PBE run on TiHfS2Se2, sheet (remark: doubtful) finished: CBM depth below vacuum = 5.59 eV
HSE06@PBE run on molybdenum disulphide, isolated sheet (remark: doubtful: the step to a band edge, which was taken from another method's bands, may not hold here) finished: CBM depth below vacuum = 3.65 eV
WC run on ordered Sb2Se1.5Te1.5, isolated sheet (remark: doubtful) finished: CBM depth below vacuum = 4.49 eV
PBE run on iron(III) chloride, isolated sheet (remark: not the ground state) finished: CBM depth below vacuum = 6.78 eV
PBE run on SnSb2Te4, isolated sheet finished: CBM depth below vacuum = 4.33 eV
PBE run on molybdenum dioxide, isolated sheet finished: CBM depth below vacuum = 5.93 eV
PBEsol run on ordered MoSe0.5S1.5, isolated sheet, ε_biax = -0.8% in plane finished: CBM depth below vacuum = 4.09 eV
HSE06@PBE run on SnBiSbSe4, isolated sheet (remark: doubtful) finished: CBM depth below vacuum = 4.88 eV
PBEsol run on Sb2Te2S, sheet finished: CBM depth below vacuum = 4.41 eV
HSE06@PBE run on In5GaS6, sheet (remark: doubtful) finished: CBM depth below vacuum = 4.18 eV
LDA run on MoTeSe, isolated sheet finished: CBM depth below vacuum = 4.09 eV
PBE run on InSbSe3, isolated sheet (remark: doubtful) finished: CBM depth below vacuum = 4.90 eV
PBEsol run on AlCl3, sheet finished: CBM depth below vacuum = 2.30 eV
PBE run on ordered W0.75Mo0.25S2, isolated sheet, uniaxial ΔL/L0 = +2% along the in-plane direction orthogonal to a shortest lattice vector finished: CBM depth below vacuum = 3.87 eV
HSE06@PBE run on BiSbS3, isolated sheet, ε_biax = +1.6% in plane (remark: doubtful) finished: CBM depth below vacuum = 5.19 eV
LDA run on ordered GaTe0.5Se0.5, isolated sheet, uniaxial ΔL/L0 = +1% along the in-plane direction orthogonal to a shortest lattice vector (remark: doubtful) finished: CBM depth below vacuum = 4.64 eV
HSE06 run on HfTiAs2Br2, sheet, +2% biaxial strain in its plane (remark: doubtful) finished: CBM depth below vacuum = 3.58 eV
PBE run on SnMgO2, isolated sheet, cell parameters taken from SnCdO2 (remark: doubtful) finished: CBM depth below vacuum = 1.98 eV
LDA run on GeSb2Se2Te2, isolated sheet, uniaxial strain of +2.25% parallel to the shortest primitive vector (remark: doubtful: the k-points may have missed a band edge, or a crossing of bands) finished: CBM depth below vacuum = 5.31 eV
HSE06@PBE run on In4Se3S, sheet (remark: doubtful) finished: CBM depth below vacuum = 4.31 eV
LDA run on titanium(IV) sulfide, isolated sheet, cell parameters taken from HfS2 finished: CBM depth below vacuum = 5.85 eV
HSE06@PBE run on Bi2Ga2As3Br3, isolated sheet (remark: doubtful) finished: CBM depth below vacuum = 4.62 eV
r2SCAN run on antimony(III) telluride, isolated sheet, ε_biax = -1% in plane finished: CBM depth below vacuum = 4.05 eV
r2SCAN run on ordered Mo0.25W0.75Se2, isolated sheet, ε_biax = +1% in plane finished: CBM depth below vacuum = 3.95 eV